Calculated properties

TM run on CS2 (carbon disulfide) [P4_2/mnm] (remark: doubtful) finished: electron effective mass m* = 1.46 m_e
PBEsol run on elpasolite Cs2NaYBr6 [Fm-3m], +1.6% biaxial strain in the (001) plane finished: electron effective mass m* = 1.27 m_e
LDA run on PtSeO4 [Cmcm], at 7.5 GPa finished: electron effective mass m* = 0.59 m_e
r²SCAN run on Pb4CdS2Se3 [R-3m], on the lattice of Pb4MgS2Se3 (remark: doubtful) finished: electron effective mass m* = 0.24 m_e
HSE06 run on ScAg3As2O8 [C2/m], +2.4% biaxial strain in the (100) plane, other dimensions held finished: electron effective mass m* = 0.39 m_e
AM05 run on SnZrO3 [Amm2] finished: electron effective mass m* = 0.37 m_e
r2SCAN+rVV10 run on CTe2 (carbon ditelluride) [P4_2/mnm], under 2 GPa pressure (remark: doubtful) finished: electron effective mass m* = 0.46 m_e
r²SCAN run on CaGeAs2 [I-42d] finished: electron effective mass m* = 0.44 m_e